| Crystal | Space group | System | Method | Remark | Prefactor A of the repulsive energy per unit length A/w² between steps a distance w apart [meV Å] |
|---|---|---|---|---|---|
| aluminium (Al) | Fm-3m, No. 225 | close-packed A-step edge (square microfacet) on the (111) face, 1 ML high, unreconstructed | r2SCAN+rVV10 on rescaled PBEsol geometries | not checked against measurements; not converged with the slab's thickness or the k-mesh; not resolved from the numerical error | 215 |
| iridium (Ir) | Fm-3m, No. 225 | open [11-2] step on the (111) surface, 1 ML high, unreconstructed | r2SCAN+rVV10 on rescaled PBEsol geometries | not checked against measurements; not resolved from the numerical error | 505 |